Li on Al's site in wurtzite AlN [P63mc] (charge +1, spin 3/2, about C3v symmetry, nucleus: N with 3 Al at 1.89 to 1.92 Å and 1 Li at 2.09 Å, with the most spin, mean of 3 alike) was studied in r2SCAN on HSE06 geometries, where its quadrupole coupling eQVzz/h of ¹⁴N equals 4.90 MHz and its net spin on the atom (in its Voronoi cell) equals 0.666 electrons.
Nb interstitial in a-InGaZnO4 (charge state +5, averaged over cells) was studied in r2SCAN+rVV10 on r2SCAN geometries (remark: not checked against measurements; a learned potential made the glass; a saddle is unconfirmed; a lower path may be missing), where its barrier to migrate 10 Å from its lowest site equals 5.02 eV.
Within DD-r2SCAN, the Ga_Si–Mg_Si pair in 4H-silicon carbide [P6_3mc, #186] (lowest-energy configuration for each charge state) (remark: not checked against measurements) is found to have a lowest principal value of the elastic dipole (positive if it expands the crystal) (charge 0) of 13.3 eV, a middle principal value of the elastic dipole (positive if it expands the crystal) (charge 0) of 18.6 eV and a highest principal value of the elastic dipole (positive if it expands the crystal) (charge 0) of 19.7 eV.
Within rev-vdW-DF2, adsorbed CH2CH splitting into adsorbed CH2 and CH on θ-CuAl2(101) (Al/Cu-terminated) (remark: the barrier may be too low, as DFT didn't follow the whole path) is found to have a C-C distance in the transition state (breaking bond) of 2.31 Å, a magnitude of the transition state's imaginary frequency (rigid slab) of 144 cm-1, a net Bader charge on the adsorbate in the transition state of -2.10 e and a zero-point correction to the forward barrier of -0.11 eV.
Within DFT-r2SCAN, an H atom (neighbours Zn at 1.72 Å (which has 4 O), Zn at 1.81 Å (4 O); nearest O at 2.57 and 2.65 Å; H at 1.59 Å) at two interstitial H from a split H2 (charge 0; as one H on metal and a hydroxyl; the metals nearest to either H are Zn at 1.7 Å, Zn at 1.8 Å, Zn at 2.2 Å, In at 2.6 Å and In at 2.8 Å) in In-Ga-Zn oxide (amorphous, 2:1:3 metal atomic ratio) (remark: such values missed their lab check, which had only other elements; a learned potential made the glass) is found to have a quadrupole coupling C_Q of ²H of 0.047 MHz and a field-gradient asymmetry η of 0.34.
Within ωB97X-D3(BJ), gaseous BBr2SCH3 is found to have a dipole moment of 2.36 D.
Within LDA on r2SCAN+rVV10 geometries, a short-circuited TiN(111)/ZrO2(001)/TiN(111) capacitor with a polar Pca2_1 film and Ti-terminated electrodes (8 cation planes thick, rock-salt TiN strained to fit the film, abrupt single-domain model, polarization counted from cubic fluorite, with 1/2 N added for each outermost cation at its top interface, polarized away from the top interface) (remark: not checked against measurements; a band edge is near the Fermi level in r2SCAN+rVV10, so carriers may spill into the film; electrons in the film probably pin an interface's barrier; a band edge is near the Fermi level in r2SCAN+rVV10, so carriers may spill into the film in the reference capacitor; electrons in the film probably pin an interface's barrier in the reference capacitor) is found to have a shift of the top interface's electron barrier from the stoichiometric interface's of 0.10 eV.
Within HSE06-D3(BJ)//r2SCAN+rVV10 with a ωB97M-V cluster correction, the etch step (*Ge)GeH3 + HF(g) → *GeH + GeH3F(g) (HF breaking the last Ge-Ge back bond) on hydrogen-terminated germanium (111) with one Ge-H bond per top-layer atom (1.25 nm² supercell) (remark: r2SCAN+rVV10 missed its lab check on barriers) is found to have an activation barrier (from the adsorbed state) of 1.95 eV, a transition-state energy (relative to the separated reactants) of 1.80 eV and a reverse barrier (from the adsorbed products) of 1.88 eV.
The Mg_Si–P_Si pair in β-silicon nitride [P6_3/m, #176] (charge +1, spin 1, about C1 symmetry, nucleus: N with 2 Si at 1.74 Å and 1 Mg at 1.98 Å, with the most spin) was studied in DFT-HSE06, where its principal ¹⁴N hyperfine value (smallest in size) equals -6.21 MHz, its principal ¹⁴N hyperfine value (middle in size) equals -6.41 MHz, its principal ¹⁴N hyperfine value (largest in size) equals 47.7 MHz and its core-polarization part of the isotropic ¹⁴N hyperfine coupling equals -17.7 MHz.
Within r2SCAN+rVV10, a C atom (bonded to O and 2 C, and to Cu of the surface; C-O 1.32 Å, C-C 1.39 to 1.52 Å, C-surface Cu 2.28 Å) of intact adsorbed hexafluoroacetylacetone (enol) on bare Cu(100) slab (θ = 0.99 nm⁻²) is found to have a height above the adsorbate-free surface's top heavy atom of 2.2 Å.
A Zn atom (bonded to 4 O; 3.19 Å from the defect) at an O vacancy holding one H (charge -1; as H on metal; the missing O was bonded to 1 In and 3 Zn; nearest metals Zn at 1.9 Å, Zn at 2.1 Å, Zn at 2.1 Å, In at 2.2 Å and Zn at 3.1 Å) in a-In-Zn-O (cation ratio In:Zn = 1:3) was studied in DFT-r2SCAN (remark: not checked against measurements; a learned potential made the glass; it may ionize in a larger cell; metals trap two of the electrons, and in HSE06 such forms are almost never as stable as charge +1; without the cell's charged background, about 0.2 eV higher per unit of positive charge; with the core hole its sign may differ), where its initial-state Zn 1s binding-energy shift (relative to its element's mean in the defect-free film) equals 0.20 eV and its initial-state Zn 1s binding-energy shift (relative to the same atom without the defect) equals 0.35 eV.
Within DFT-r2SCAN, an O atom (bonded to 3 In and 1 Zn; 3.04 Å from the defect) at an O vacancy holding one H (charge +1; as H on metal; the missing O was bonded to 1 In and 3 Zn; nearest metals Zn at 2.0 Å, In at 2.2 Å, Zn at 2.3 Å, In at 3.0 Å and Zn at 3.1 Å) in a-In-Zn-O (cation ratio In:Zn = 1:1) (remark: such values missed their lab check; a learned potential made the glass; includes a lasting rearrangement of the glass) is found to have a quadrupole coupling C_Q of ¹⁷O of 3.49 MHz and a field-gradient asymmetry η of 0.28.